[rev-vdW-DF2] Si₂Cl₆* → SiCl₂SiCl₃* + Cl* step on a CoSi(100) slab with Co/Si termination and 1.3 iPr-amd per nm² already adsorbed, 1.56 nm² cell, iPr-amd: N,N'-diisopropylacetamidinate: r(Si···Cl) of the scissile bond in the transition structure = 2.72 Å, magnitude of the TS imaginary frequency with the slab atoms held fixed = 48 cm^-1, net Bader charge of the adsorbate at the transition state = -0.87 e, E_ZPE(TS) − E_ZPE(IS) = -0.01 eV
[rev-vdW-DF2] SiCl₄(ads) → SiCl₃(ads) + Cl(ads) on Si-terminated tetragonal MoSi₂(112), (CH₃)₃CN-precovered at 2.4 nm⁻², in-plane cell area 1.65 nm² (remark: the barrier may be too high, as the path starts above the reactants' lowest state; the surface itself rearranges; the layer rearranges into a higher form than its reference, and a lower one may exist; the barrier may be too low, as DFT didn't follow the whole path): r(Si···Cl) of the scissile bond in the transition structure = 2.57 Å, magnitude of the TS imaginary frequency with the slab atoms held fixed = 126 cm^-1, net Bader charge of the adsorbate at the transition state = -0.76 e, E_ZPE(TS) − E_ZPE(IS) = -0.05 eV